Simulation summary

NaCa$_3$RuO$_6$ (space group R$\bar{3}$c, rhombohedral) / r2SCAN meta-GGA / DOS effective mass m$_d$* of the conduction band: 8.3 m_0 / effective density of states for electrons at T = 300 K: 6e+20 per cm³ / separation between the lowest conduction band and the next one of the same spin: 0.00 eV / effective mass (holes): 4.4 m_0 / hole DOS effective mass: 13 m_0 / effective density of states at the valence band edge at 300 K: 1.2e+21 per cm³
CaCuN (space group C2/c, monoclinic) / r2SCAN meta-GGA / DOS effective mass m$_d$* of the conduction band: 0.45 m_0 / effective density of states for electrons at T = 300 K: 7.5e+18 per cm³ / gap to the next-higher conduction band: 0.19 eV / effective mass (holes): 0.61 m_0 / hole DOS effective mass: 1.2 m_0 / effective density of states at the valence band edge at 300 K: 3.2e+19 per cm³